DFT results

According to r2SCAN+rVV10 shifted to the HSE06 gap, Rb2CuI2Cl2 (Cmce, #64) has a na(589 nm) of 2.39, a refractive index at 589 nm for light polarized along b of 1.93 and a refractive index along the c axis at 589 nm of 1.97.
According to r2SCAN shifted to the HSE06 gap, AgZn3InS5 (P1, #1) has a RI at 589 nm (vibration direction 28° from b) of 2.49, a n at 589 nm along the indicatrix axis 37° from the crystallographic c axis of 2.49 and a principal refractive index at 589 nm (24° from a) of 2.50.
At the r2SCAN shifted to the HSE06 gap level, Hf15SiO32 (P1) shows a RI at 589 nm (vibration direction 37° from b) of 2.04, a n at 589 nm along the indicatrix axis 5° from the crystallographic c axis of 2.09 and a principal refractive index at 589 nm (39° from a) of 2.10.
At the r2SCAN shifted to the HSE06 gap level, TlPu(CO3)2 (C2/c, #15) shows a n at 589 nm along the indicatrix axis 18° from the crystallographic c axis of 1.72, a refractive index at 589 nm for light polarized along b of 1.80 and a principal refractive index at 589 nm (39° from a) of 1.84.
At the r2SCAN shifted to the HSE06 gap level, RbSeF5 (Pnma, #62) shows a na(589 nm) of 1.47, a refractive index at 589 nm for light polarized along b of 1.58 and a refractive index along the c axis at 589 nm of 1.57.
At the r2SCAN+rVV10 shifted to the HSE06 gap level, SiI3 (R-3, #148) shows a real part of the refractive index at 589 nm with the electric field perpendicular to c of 2.25 and a refractive index along the c axis at 589 nm of 2.04.
At the r2SCAN+rVV10 shifted to the HSE06 gap level, C2H3F2NO (P2_1/c, #14) shows a refractive index at 589 nm for light polarized along b of 1.46, a refractive index at 589 nm nearly normal to the ab plane of 1.50 and a principal refractive index at 589 nm (3° from a) of 1.69.
According to r2SCAN+U shifted to the HSE06 gap, Bi2NiRuO6 (P2_1/c, #14) has a principal refractive index at 589 nm (26° from a) of 3.10, a n at 589 nm along the indicatrix axis 60° from the crystallographic c axis of 3.21 and a refractive index at 589 nm for light polarized along b of 3.42.
According to r2SCAN+rVV10 shifted to the HSE06 gap, N2H3I3 (P2_1/m, #11) has a n at 589 nm along the indicatrix axis 37° from the crystallographic c axis of 2.59, a refractive index at 589 nm for light polarized along b of 2.96 and a principal refractive index at 589 nm (29° from a) of 3.04.
According to r2SCAN shifted to the HSE06 gap, CsLiCeO3 (Cmcm, #63) has a na(589 nm) of 2.04, a refractive index at 589 nm for light polarized along b of 1.84 and a refractive index along the c axis at 589 nm of 1.96.
According to r2SCAN+U shifted to the HSE06 gap, Rb3Ni2PaO6 (C2/m, #12) has an index of refraction at 589 nm for light polarized perpendicular to the ab-plane of 1.89, a refractive index at 589 nm for light polarized along b of 1.97 and a na(589 nm) of 1.97.
According to r2SCAN shifted to the HSE06 gap, CeBi2NpO8 (P-1) has a principal refractive index at 589 nm (49° from a) of 2.63, a RI at 589 nm (vibration direction 46° from b) of 2.86 and a principal refractive index at 589 nm (41° from a) of 3.48.
According to r2SCAN+U shifted to the HSE06 gap, TlIn2WF8 (C2/m) has a n at 589 nm along the indicatrix axis 7° from the crystallographic c axis of 0.68, a refractive index at 589 nm for light polarized along b of 1.81 and a refractive index at 589 nm nearly normal to the bc plane of 1.91.
According to r2SCAN+U shifted to the HSE06 gap, NiRhNbO6 (P4_2nm, #102) has a real part of the refractive index at 589 nm with the electric field perpendicular to c of 2.60 and a refractive index along the c axis at 589 nm of 3.15.
According to r2SCAN+rVV10 shifted to the HSE06 gap, KTaOI4 (C2, #5) has a refractive index at 589 nm for light polarized along b of 2.37, an index of refraction at 589 nm for light polarized perpendicular to the ab-plane of 2.93 and a na(589 nm) of 3.23.
According to r2SCAN shifted to the HSE06 gap, GdCuO2 (P6_3/mmc, #194) has a real part of the refractive index at 589 nm with the electric field perpendicular to c of 2.24 and a refractive index along the c axis at 589 nm of 2.07.
At the r2SCAN shifted to the HSE06 gap level, perovskite KCuF3 (I4/mcm, #140) shows a real part of the refractive index at 589 nm with the electric field perpendicular to c of 1.71 and a refractive index along the c axis at 589 nm of 1.66.
According to r2SCAN+rVV10 shifted to the HSE06 gap, Ba4As2O (P2_1/m, #11) has a refractive index at 589 nm for light polarized along b of 3.29, a n at 589 nm along the indicatrix axis 8° from the crystallographic c axis of 3.37 and a refractive index at 589 nm nearly normal to the bc plane of 4.01.
At the r2SCAN shifted to the HSE06 gap level, K3OsH7 (Fmm2, #42) shows a na(589 nm) of 1.81, a refractive index at 589 nm for light polarized along b of 1.85 and a refractive index along the c axis at 589 nm of 1.81.
According to r2SCAN+rVV10 shifted to the HSE06 gap, BaYAuTe2Se (Cmcm, #63) has a na(589 nm) of 3.45, a refractive index at 589 nm for light polarized along b of 3.38 and a refractive index along the c axis at 589 nm of 3.28.
According to r2SCAN shifted to the HSE06 gap, Bi4Ru6O19 (P1, #1) has a principal refractive index at 589 nm (47° from a) of 2.56, a n at 589 nm along the indicatrix axis 29° from the crystallographic c axis of 2.74 and a RI (λ = 589 nm, close to the ac-plane normal) of 2.75.
At the r2SCAN+U shifted to the HSE06 gap level, Zn2FeV3O8 (R-3m) shows a real part of the refractive index at 589 nm with the electric field perpendicular to c of 2.58 and a refractive index along the c axis at 589 nm of 2.40.
According to r2SCAN shifted to the HSE06 gap, RbYb(SO4)2 (P2/c, #13) has a n at 589 nm along the indicatrix axis 22° from the crystallographic c axis of 1.56, a refractive index at 589 nm for light polarized along b of 1.60 and a principal refractive index at 589 nm (16° from a) of 1.62.
At the r2SCAN+U shifted to the HSE06 gap level, FeTaMoO6 (P42nm) shows a real part of the refractive index at 589 nm with the electric field perpendicular to c of 2.82 and a refractive index along the c axis at 589 nm of 2.67.
At the r2SCAN shifted to the HSE06 gap level, Ba3MgGe2O8 (P-3m1, #164) shows a real part of the refractive index at 589 nm with the electric field perpendicular to c of 1.83 and a refractive index along the c axis at 589 nm of 1.88.
At the r2SCAN+rVV10 shifted to the HSE06 gap level, C8H11NO3S2 (P-1, #2) shows a RI at 589 nm (vibration direction 35° from b) of 1.63, a n at 589 nm along the indicatrix axis 52° from the crystallographic c axis of 1.82 and a principal refractive index at 589 nm (7° from a) of 2.05.
At the r2SCAN shifted to the HSE06 gap level, Y3InS6 (Cmc2_1, #36) shows a na(589 nm) of 2.56, a refractive index at 589 nm for light polarized along b of 2.52 and a refractive index along the c axis at 589 nm of 2.61.
At the r2SCAN+rVV10 shifted to the HSE06 gap level, NiIn2Se4 (P1) shows a RI at 589 nm (vibration direction 36° from b) of 3.10, a n at 589 nm along the indicatrix axis 54° from the crystallographic c axis of 3.16 and a principal refractive index at 589 nm (21° from a) of 3.25.
According to r2SCAN+U shifted to the HSE06 gap, MnSn2F11 (C2, #5) has a refractive index at 589 nm for light polarized along b of 1.54, a principal refractive index at 589 nm (14° from a) of 1.57 and a n at 589 nm along the indicatrix axis 27° from the crystallographic c axis of 1.61.
At the r2SCAN shifted to the HSE06 gap level, Sc2Zr2O7 (C2/m, #12) shows a refractive index at 589 nm nearly normal to the ab plane of 1.92, a refractive index at 589 nm for light polarized along b of 1.94 and a principal refractive index at 589 nm (3° from a) of 1.97.
At the r2SCAN+U shifted to the HSE06 gap level, Ba4GdCo3O12 (Cm, #8) shows a refractive index at 589 nm nearly normal to the bc plane of 2.92, a refractive index at 589 nm for light polarized along b of 2.99 and a n at 589 nm along the indicatrix axis 8° from the crystallographic c axis of 3.17.
At the r2SCAN+rVV10 shifted to the HSE06 gap level, ScNpCl6 (C2/m) shows a refractive index at 589 nm for light polarized along b of 1.82, a n at 589 nm along the indicatrix axis 25° from the crystallographic c axis of 1.93 and a principal refractive index at 589 nm (41° from a) of 2.00.